Computed values

[r2SCAN] TlCeF₅ (space group #71): occupation n_4f per Ce atom = 0.8, centroid of the occupied Ce 4f PDOS (E_VBM = 0) = -2.31 eV, occupation n_2p per F atom = 5.4, centroid of the occupied F 2p PDOS (E_VBM = 0) = -2.64 eV
[r2SCAN] Zr₂AgGe₂ (space group #127): Re(ε) at 633 nm = 9.6, optical dielectric constant (imaginary part, 633 nm) = 18